Computed values

DFT-PBEsol run on alpha-nickel molybdate (#12), N_O (site 3 of 5), 6.25% N finished: theoretical gap between filled and empty levels = 0.132 eV
hybrid DFT (HSE06) run on rhombohedral KBa2TlI6 (#146), V_Ba (q = 0) (site 2 of 2), 30-atom cell, from the pure elements finished: formation energy = 6.90 eV
HSEsol run on monoclinic FePt3Ga (#15) finished: density of states within about 0.2 eV of the Fermi level = 0.289 states/eV per atom, spin polarisation near the Fermi level = -22.51 %, largest spin moment on one atom = 3.675 μB
PET-OMAD-S (machine-learned potential) run on monoclinic Li3Ag6Au2 (#12) finished: transverse speed of sound in a polycrystal = 1.798 km/s, elastic Debye temperature = 238.4 K
hybrid DFT (HSE06) run on Ir3Rh3Al2 (Pmmm) finished: theoretical band gap = 0.00 eV
LAK run on orthorhombic PdPtSi4 (#43) (remark: doubtful: the k-mesh, or the interpolation on it, may be too coarse) finished: density of states within about 0.4 eV of the Fermi level = 0.315 states/eV per atom
DFT (LDA) run on Ir4Rh3 (Fmmm) finished: density of states within about 0.4 eV of the Fermi level = 1.086 states/eV per atom
DFT-PBEsol run on Ti2VPt (Ama2) finished: formation energy = -0.62 eV per atom
DFT-PBEsol run on monoclinic Ti6Si2CN2 (#5) finished: formation energy = -0.89 eV per atom
vdW-DF-cx run on monoclinic Ba2Ir2S3O (#6) finished: volume = 22.4 Å³ per atom
PET-OMAD-S (machine-learned potential) run on hexagonal ScAgAl (#190) (remark: doubtful) finished: volume = 18.2 Å³ per atom
hybrid DFT (HSE06) run on cubic SrLaCoH6 (#216), V_La (q = 0), 36-atom cell (remark: doubtful) finished: net spin moment of the cell = 5 μB